{"compound": "(0001) face of wurtzite-structure ZnO after hydroxylation, carrying 5.6 OH bridges per nm²", "system": "surface Zn atom (bonded to 4 O; 1.4 Å below the adsorbate-free surface's top heavy atom) beside the adsorbed product of the step O-ZnEt* + OH → O-Zn(OH)* + Et (earlier: ZnEt2 binds at O-H and loses Et as C2H6), at a coverage of 0.92/nm²", "method": "HSE06 ΔSCF on r²SCAN+rVV10 geometries", "remark": "its lab check passed, but had no case like this; the slab has an unscreened polarization field; the slab's own field lowers the top's lines by roughly 0.2 eV against the substrate's; the product may have lower forms", "Zn 2p3/2 binding energy shift relative to the substrate peak [eV]": 0.78}